Computed values

The reaction Al-O + H2 → Al-H + H-O of one molecule with one Al-O bond in non-crystalline Al3O3N (at one 1.9 Å bond picked for a low transition state, with the attacked Al bonded to 5 O, and the leaving O to 3 Al at angles of 122° and 145° to the bond, in the product) was studied in r2SCAN+rVV10 (remark: a learned potential made the glass; the molecule falls apart with no barrier), where its distance from the attacked Al to the leaving O equals 2.96 Å, its distance from the attacked Al to the molecule's attacking H equals 1.61 Å, its distance from the molecule's attacking H to the transferred H equals 1.18 Å and its distance from the leaving O to the transferred H equals 1.03 Å.